DFT results

* clinopyroxene ZnCaGe2O6, excess electron self-trapped as a small polaron: DFT-r2SCAN (remark: no self-trapped carrier was found) polaron binding energy 0.00 eV
* YNb0.9Ta0.1O4 in C2/c, configurationally random alloy: DFT-r2SCAN ΔH_mix 0.1 meV per atom, ΔH_mix/[x(1 − x)] 0.008 eV per shared site, crystal density 5.73 g/cm³, deviation from Vegard's law, (V − V_Vegard)/V_Vegard 0.0 %
* Zn2La2O5 in Pnma, interstitial H (H_{i}), in the growth that favours it most: r²SCAN with HSE06 band edges formation energy with the Fermi level at midgap 1.20 eV
* Ba2SrWO6 in I4/m, (100) surface, ending in O over O and Ba2SrWO2, from the bulk band edges: DFT-HSE06 electron affinity (EA) 2.18 eV
* Al2Ag2TeS3 in C2, (20-1) surface, S termination above Al, from the bulk band edges: DFT-r2SCAN electron affinity (EA) 4.06 eV
* Mg3Sb2 (trimagnesium diantimonide) in P-3m1, small hole polaron: r²SCAN+rVV10 (remark: no self-trapped carrier was found) polaron binding energy 0.00 eV
* SnZnMgF6 in P312, (10-10) surface, Zn termination above 2 F, from the bulk band edges: DFT-r2SCAN IP 6.48 eV
* V2ZrCaO8 in I-4m2, substitutional Nb impurity at the Zr site (Nb_{Zr}): DFT-HSE06 trap level E_t − E_v (+1/0) 3.11 eV, trap depth E_c − E_t (+1/0) 0.87 eV
* Ca5Si3 in I4/mcm, (112) surface, half a plane of Ca termination above Ca: DFT-r2SCAN surface energy 0.78 J m⁻²
* PdGeSeS2 in C2/m, (100) surface, ending in S over S and Pd, from the bulk band edges: DFT-HSE06 electron affinity (EA) 4.44 eV
* CuGaSeS in I212121, (110) surface, ending in CuGaS2 over CuGaSe2, from the bulk band edges: DFT-r2SCAN electron affinity (EA) 4.33 eV
* BaFe2P4O14 in P-1: r²SCAN+U shortest P–O distance 1.50 Å, shortest Fe–O distance 1.97 Å, shortest Ba–O distance 2.78 Å
* ThSi2-type YSi2 in I41/amd, dilute Nb solute: DFT-r2SCAN (remark: it replaces Si) solution energy at the solubility limit 2.65 eV, solute relaxation volume 9.6 Å³ per solute atom, maximum binding energy between the solute and a neighbouring vacancy 0.91 eV
* NbCuO3 in C2/m, interstitial H (H_{i}): DD-RSH-CAM trap level E_t − E_v (+1/0) 2.09 eV, trap depth E_c − E_t (+1/0) 1.03 eV
* Ta6Ba3Si4O26 in P-62m, (0001) surface, Ba3O3 termination above 6 O, from the bulk band edges: DFT-HSE06 IP 4.41 eV
* Sr2CuTeO6 in I4/m, (100) surface, ending in 2 O over Sr2CuTeO2: DFT-r2SCAN position of filled surface states above the valence band edge 0.40 eV, unoccupied surface-state position below the conduction band edge 0.14 eV, directionally averaged tensile surface stress 0.8 N/m
* LaPd2Ga1.5Sb0.5 in P4/nmm, random alloy: DFT-r2SCAN atomic volume 20.4 Å^3/atom
* BaVO6As in P21/c, (011) surface, O termination above O and BaAs: DFT-r2SCAN surface energy 0.59 J m⁻²
* Mg4CdS5 in I-4m2, Cd on S's site, site 4f at 0 0.5 0.05, in the growth that favours it most: r²SCAN with HSE06 band edges defect formation energy of the +4 charge state for E_F at the valence band edge -1.11 eV, defect formation energy of the +3 charge state for E_F at the valence band edge -1.27 eV, defect formation energy of the +2 charge state for E_F at the valence band edge -1.11 eV, defect formation energy of the +1 charge state for E_F at the valence band edge 1.09 eV, defect formation energy of the 0 charge state for E_F at the valence band edge 3.55 eV, defect formation energy of the -1 charge state for E_F at the valence band edge 7.13 eV
* Ca2NF (calcium nitride fluoride) in Fd-3m, substitutional S impurity at the F site (SF), in the growth that favours it most: r²SCAN with HSE06 band edges (remark: further charges may be stable) defect formation energy of the 0 charge state for E_F at the valence band edge 1.59 eV, defect formation energy of the -1 charge state for E_F at the valence band edge 2.37 eV
* Sm3NaSiS7 in P63, (10-10) surface, S termination above S and Sm, from the bulk band edges: DFT-r2SCAN (remark: 4f levels left out) IP 6.14 eV
* Ni3Y2Si5 in Ibam, (101) surface, Ni termination above Si: DFT-r2SCAN E_vac − E_F 4.14 eV
* Nb2P4O15 in P21, substitutional S impurity at the O site (SO), site 2a at 0.16 0.21 0.32: DFT-HSE06 (remark: further charges may be stable) trap level E_t − E_v (+4/+3) 0.67 eV, trap depth E_c − E_t (+4/+3) 4.67 eV, trap level E_t − E_v (+3/+2) 1.62 eV, trap depth E_c − E_t (+3/+2) 3.72 eV, trap level E_t − E_v (+2/0) 2.77 eV, trap depth E_c − E_t (+2/0) 2.57 eV
* Rb2TiSi3O9 in P63/m, (10-12) surface, ending in O (out of SiO) over O (out of RbO), O, Rb (out of RbO), O, Si, Si (out of SiO) and Rb, from the bulk band edges: DFT-HSE06 IP 7.15 eV
* Cu7LaO12 in Im-3, (100) surface, half a plane of O termination above 2 O and 4 Cu, from the bulk band edges: DFT-HSE06 IP 7.09 eV
* cubic indium monophosphide in F-43m, substitutional Se impurity at the P site (SeP), in the growth that favours it most: r²SCAN+rVV10 with HSE06 band edges (remark: further charges may be stable) formation energy with the Fermi level at midgap -0.07 eV
* Sr2CaB2O6 in C2/m, (11-2) surface, O termination above SrO, from the bulk band edges: DFT-HSE06 IP 5.70 eV
* Ti1.5V1.5B4 in Immm, configurationally random alloy: DFT-r2SCAN ΔH_mix -8.2 meV per atom, ΔH_mix/[x(1 − x)] -0.076 eV per shared site, crystal density 5.04 g/cm³, deviation from Vegard's law, (V − V_Vegard)/V_Vegard -0.4 %
* Al2TeSe2 in I41md, substitutional Cr impurity at the Al site (CrAl): r²SCAN+rVV10 with HSE06 band edges trap level E_t − E_v (+1/0) 0.32 eV, trap depth E_c − E_t (+1/0) 2.96 eV, trap level E_t − E_v (0/-1) 1.37 eV, trap depth E_c − E_t (0/-1) 1.92 eV, trap level E_t − E_v (-1/-2) 2.71 eV, trap depth E_c − E_t (-1/-2) 0.58 eV
* SnZnAsP in I212121, substitutional Al impurity at the Sn site (AlSn), in the growth that favours it most: r²SCAN with HSE06 band edges formation energy with the Fermi level at midgap 0.17 eV
* WMoSe4 in Cmm2, Re on Mo's site, in the growth that favours it most: r²SCAN+rVV10 with HSE06 band edges defect formation energy of the +1 charge state for E_F at the valence band edge -0.10 eV, defect formation energy of the 0 charge state for E_F at the valence band edge 1.20 eV
* GdTi0.75Fe0.25O3 in Pnma, configurationally random alloy: DFT-HSE06 computed electronic band gap 1.61 eV